First-principles data

Within r2SCAN+rVV10, monoclinic scandium niobate (111̄)/monoclinic yttrium tantalate (111̄) is found to have a W_sep of 2.36 J m⁻², a closest atomic contact across the interface of 1.97 angstrom and a dipole potential step across the interface of 0.25 eV. Within r2SCAN+rVV10, Ni(001) on Ta3N5(110) (pseudobrookite structure) (remark: this method failed its lab check) is found to have a W_sep of 2.46 J m⁻², a work of adhesion (capped at twice the metal surface energy) of 2.46 J m⁻² and a contact angle of 99 degrees. crystalline MoTi deposited on amorphous hafnium oxide, with 2 O/nm² at the interface was studied in r2SCAN (remark: a learned potential made the glass), where its separated-electrode WF equals 4.612 eV and its unrelaxed W_sep equals 3.554 J m⁻². crystalline Ir₃Re deposited on amorphous alumina was studied in r2SCAN (remark: a learned potential made the glass; this method failed its lab check), where its effective work function of the metal on the dielectric equals 5.082 eV.